Simulation summary

Al2CS (space group P-4m2) by GGA-PBEsol → CBM effective mass 0.26 m₀
CsBiS2 (space group R3m) by vdW-DF2 → CBM effective mass 0.24 m₀
Cu2GeS3 (space group Cmc21) by HSE → CBM effective mass 0.20 m₀
ordered AlP0.75As0.25 (space group P-4m2) by OFR2 → CBM effective mass 0.32 m₀
TlCdPCl6 (space group P312) by r²SCAN → CBM effective mass 1.60 m₀
Ga2SeTe2 (space group Imm2) by LDA → CBM effective mass 0.26 m₀
TaCoSi (space group F-43m) by GGA-PBEsol → CBM effective mass 1.48 m₀
BaSrAgBi (space group F-43m) by HISS (remark: doubtful: the gap is so narrow that the bands may be inverted) → CBM effective mass 0.13 m₀
Rb2PbI4 (space group C2/m) by r2SCAN+SOC → CBM effective mass 0.63 m₀
ScCuSe2 (space group P-421m) by GAM → CBM effective mass 0.91 m₀
Rb2CaCd2Te4 (space group C2/m) by PBEsol+D3 → CBM effective mass 0.18 m₀
Ba2ScBiO6 (space group R-3) by GGA-PBEsol → CBM effective mass 0.54 m₀